PtSeTe (P3m1) by SCAN => average DOS within approximately ±0.2 eV of the Fermi level 0.279 states/eV per atom
GeO2 (I4/mmm) by DFT (PBEsol) => ΔH_f -1.59 eV/atom; vs lab value: GeO2 (phase not stated): formation enthalpy -1.86 eV/atom (298 K)
GeSi2O6 (C222), -0.8% biaxial strain in the (010) plane by PBEsol+D3(BJ) (remark: doubtful) => hole eff. mass (directional harmonic avg.) 3.140 m₀
NaBiCl4, ultrathin sheet by LAK => ionisation energy 7.91 eV
GdMnInO4 (I4mm) by PET-OMat-S (machine-learned potential) => lowest zone-center optical phonon frequency (negative if imaginary) 45.15 cm⁻¹
zinc-blende Si0.5Ge0.5, -0.8% biaxial strain in the (001) plane by Tersoff (force field) => E_strained − E_unstrained 1.318 meV atom⁻¹, avg. in-plane stress (+ = tension) -1.250 GPa
AlBN2 (C2/m), at 4.5 GPa by rev-vdW-DF2 => V/N 9.7 Å³/atom
BaAl2TiO6 (R32) by r2SCAN meta-GGA => conduction-band effective mass 1.07 m₀